PBEsol+D3 predicts that a substitutional O impurity at the N site (O_N) in P4N3Cl11 (R3) (site fraction 1/6) (remark: doubtful: it includes the strain energy of another functional's geometry) has an energy of substitution of -0.52 eV.

r²SCAN predicts that As substituting for Ge (site 1 of 4) in LaYNi2Ge4 (C2) (1 in 16) has a lattice parameter a of 4.233 angstrom, a b of 16.67 angstrom, a lattice parameter c of 4.192 angstrom, an average of the 4 shortest interatomic distances from the doping site of 2.376 angstrom and a volumetric strain based on volume per atom of 0.211 %.

rev-vdW-DF2 gives LaAgSb2 (P4/nmm) (remark: doubtful) a N(E) within ~0.4 eV of EF of 0.267 states/eV per atom.

r²SCAN gives Ba4Sr3CaBi4 (I-42m) a volume of 42.0 Å³/atom.

HSE predicts that the (110) surface of Ti3RuPd4 (P4/mmm) (11.2 Å film) has a work function φ of 4.36 eV.

r²SCAN predicts that a neutral O vacancy in KMnCO3F (P-6c2) (42-atom cell) (remark: not the ground state) has a calculated max. energy gap near EF of 2.169 eV and a calculated occupied-unoccupied gap of 2.169 eV.

MACE-MPA-0 (machine-learned potential) predicts that a neutral Si vacancy (site 2 of 3) in Sr2Mg5Si3 (P4mm) (30-atom cell, from the pure elements) has a formation enthalpy of 1.51 eV.

HSE predicts that KNO2(010) (P21/c) (9.5-Å-thick slab) has an average nearest-neighbor distance ⟨dNN⟩ of 1.612 angstrom, an extent of the slab's atomic coordinates along the surface normal of 7.930 angstrom and a shortest interatomic distance of 1.238 angstrom.

HSE gives a substitutional Ru impurity at the Si site (Ru_Si) in pyrite-type SiN2 (Ru doping level: 6.25%) a calculated max. energy gap near EF of 3.291 eV, a calculated occupied-unoccupied gap of 1.749 eV, a net spin magnetisation per cell of 2 μ_B and a largest atomic spin magnetic moment of 1.571 μ_B.

SOGGA gives Rh2YCeP2 (Pc) (remark: doubtful: it includes the strain energy of another functional's geometry) a ΔE_mix vs. I41md YRhP and I41md CeRhP of 0.946 meV atom⁻¹.

HSE gives a substitutional Co impurity at the Ti site (Co_Ti) (site 2 of 2) in Ti4PbZnN2 (P-6m2) (site fraction 1/16) a N(E) within ~0.4 eV of EF of 0.392 states/eV per atom.

HSE gives HgAg2SiS3Te (Cm) a calculated band gap of 1.16 eV.